Compound & Symmetry & Method & Result \\
\hline
Be3Nb & R-3m & the learned potential PET-MAD (at r²SCAN's structures) & ML-potential formation energy E_form -0.267 eV atom⁻¹; signed distance above the hull of other stoichiometries by a machine-learned interatomic potential -60 meV/atom; residual pressure from a machine-learned potential at the DFT-optimized cell -0.3 GPa \\
ReSiB & Pnma & the learned potential PET-MAD (at r²SCAN's structures) & ML-potential formation energy E_form -0.339 eV atom⁻¹; ML-potential energy difference with respect to the mixture or the alternative candidate 86 meV/atom; residual pressure from a machine-learned potential at the DFT-optimized cell 0.8 GPa \\